Crystal & Symmetry & System & Functional & Remark & Fermi-contact hyperfine coupling a for silicon-29 [MHz] & Anisotropic part b of the silicon-29 hyperfine interaction (where A∥ = a + 2b) [MHz] \\
\hline
4H-SiC & P63mc & Cd on Si's site, 4H polytype, charge +1, spin 3/2, on the hexagonal site of Si, about C3v symmetry, nucleus: Si with 4 C at 1.86 to 1.88 Å, 1.86 Å from the atom with the most spin, mean of 3 alike, the higher in isotropic coupling's size of 2 such & HSE06 & the isotropic part lacks core polarization & 7.59 & -0.33 \\
diamond cubic Si & Fd$\bar{3}$m, No. 227 & Ga substitutional neighboring an interstitial Co atom ($\mathrm{Ga_{Si}}$–$\mathrm{Co_{i}}$), charge 0, spin 1, about C3v symmetry, nucleus: Si with 4 Si at 2.34 to 2.39 Å and 1 Co at 2.45 Å, 2.45 Å from the atom with the most spin, mean of 3 alike & PBEsol on HSE06 geometries & the isotropic part lacks core polarization & -2.52 & 1.23 \\